Calculated properties

1. MgCdSn2O6 in Cm, -3% uniaxial strain along [100], other dimensions held: DFT (r2SCAN) CBM effective mass 0.26 mₑ
2. orthorhombic AlZrB₄ in Pmmm, -1% biaxial strain parallel to (001): PET-MAD-S 1.6 (machine-learned potential) lowest zone-centre optic mode frequency (negative when imaginary) 154.9 1/cm
3. orthorhombic AlB₃N₄ in Imm2: DFT (r2SCAN) CBM effective mass 0.50 mₑ
4. Fe4Co in Fmmm, +6.75% shear strain between [100] and [010]: DFT-PBEsol mean nearest-neighbor separation 2.344 Å, min. Fe–1NN distance 2.344 Å, maximum first-shell Fe–neighbour separation r_max 2.497 Å